Simulation summary

r2SCAN+U gives LiCrV2O4 in C2/c, no. 15 a calculated minimum direct energy gap of 1.44 eV.
r2SCAN+U predicts that Tl2CuMnCl6 in P4/mnc has a calculated minimum direct energy gap of 0.59 eV.
HSE06 gives RbIn2SbO6 in C2/m a calculated minimum direct energy gap of 4.11 eV.
r²SCAN predicts that Na2LiAs in P63/mmc, no. 194 has a calculated minimum direct energy gap of 1.04 eV.
r2SCAN+U gives Be3MnO4 in P-43m, no. 215 a calculated minimum direct energy gap of 3.57 eV.
r2SCAN+rVV10 gives GaSbO4 in I41md a calculated minimum direct energy gap of 1.77 eV.
HSE06 predicts that ScCrI6 in R3, no. 146 has a calculated minimum direct energy gap of 2.19 eV.
HSE06 predicts that RbPbF3 in R3c, no. 161 has a calculated minimum direct energy gap of 5.65 eV.
PBE0 predicts that SrHg3F8 in Pm-3m, no. 221 has a calculated minimum direct energy gap of 4.41 eV, a calculated density of 7.86 g cm⁻³ and a decomposition energy (negative if stable) of 6 meV atom⁻¹.
HSE06 predicts that Y2Pd3Te3 in Cc, no. 9 has a calculated minimum direct energy gap of 1.28 eV.
As measured, NaSbO3 (R-3) has a band gap of 3.6 eV (ilmenite). HSE06 gives ilmenite NaSbO3 in R-3, no. 148 a calculated minimum direct energy gap of 4.93 eV.
r2SCAN+rVV10 predicts that Ca2NiN2 in I4/mmm, no. 139 has a calculated minimum direct energy gap of 1.04 eV.
HSE06 predicts that K3TaTe4 in I-43m, no. 217 has a calculated minimum direct energy gap of 1.86 eV.
r2SCAN+rVV10 predicts that CaTiGe3O9 in P-6c2, no. 188 has a calculated minimum direct energy gap of 3.74 eV.
HSE06 gives LiFe(O2)2 in P42/n, no. 86 a calculated minimum direct energy gap of 3.29 eV and a calculated density of 2.59 g cm⁻³.
r2SCANh gives BeScAlS4 in P21/c, no. 14 a calculated minimum direct energy gap of 2.41 eV, a calculated density of 2.50 g cm⁻³ and a decomposition energy (negative if stable) of 26 meV atom⁻¹.